| Formula | Symmetry | Theory | Result |
|---|---|---|---|
| Ti3Ta2Co2 | C2/m, No. 12 | DFT-r2SCAN | volume 15.3 Å³/atom |
| Al2IrO6 | P42/mnm, No. 136 | DFT-r2SCAN | net moment 0.00 μB/atom |
| Hf4Ru5Al | P4/mmm, No. 123 | DFT-r2SCAN | mean Bader charge (Hf) 1.58 e; mean Bader charge (Ru) -1.61 e; mean Bader charge (Al) 1.69 e |
| Sr2AgFe2N3 | C2/c, No. 15 | DFT-r2SCAN | largest spin moment within a sphere 2.53 μB; best other order less best altermagnet -339 meV per magnetic atom |